Calculated properties

1. cuprite (Cu2O): PBE wavenumber of the lowest-lying optical phonon at the Brillouin zone centre (negative if imaginary) 36.79 cm⁻¹
2. LiPbTiH6 [No. 119]: PBE (remark: doubtful: the average over energy may be far from the value at the Fermi level itself, and can even change the other way) electronic density of states near the Fermi level (within about 0.4 eV) 0.328 states/eV per atom, spin polarization near EF 46.30 %
3. InGaNSb [No. 8]: PET-MAD-S 1.6 (machine-learned potential) V/N 20.2 A^3/atom
4. Cd2ZnS2Se [No. 119], under biaxial strain of -1% in the (001) plane: PBEsol strain energy per atom 0.988 meV per atom, ⟨σ∥⟩ (tension positive) -0.582 GPa
5. In2CTe [R-3m], at 1.5 GPa: SCAN calculated energy band gap 0.00 eV
6. AgLi3 [No. 194]: PBEsol heat of formation -0.12 eV atom⁻¹
7. Bi4Te2Se [R-3m], +1.6% uniaxial strain along [1-100], other dimensions held: PET-OMAD-S+D3(BJ) (machine-learned potential) strain energy per atom 1.632 meV per atom, uniaxial stress σ (positive in tension) 1.057 GPa
8. Zr2SnGeO8 [Cmm2]: rSCAN V/N 11.7 A^3/atom
9. InBNP [P3m1]: PBE crystal density 5.016 g cm⁻³, mean distance to the closest neighbouring atom 1.828 Å, lattice parameter along the a axis 3.375 Å, unit-cell edge length c 5.725 Å, average distance from the In site to its 3 nearest neighbors 2.159 Å
10. K6FeSi2O8 [No. 2]: r2SCAN maximum site-projected spin moment 3.610 μ_B
11. HfSiO4 [No. 115]: MACE-MPA-0 (machine-learned potential) heat of formation -2.80 eV atom⁻¹; vs experiment: HfSiO4 (hafnon (zircon structure), I41/amd): formation enthalpy -2050.6 kJ/mol (298 K, drop solution calorimetry)
12. ZrTiSe4, sheet, +1% biaxial strain in its plane: GFN1-xTB (tight binding) strain energy per atom 1.015 meV per atom, mean in-plane stress (σxx + σyy)/2 (negative in compression) 0.426 N/m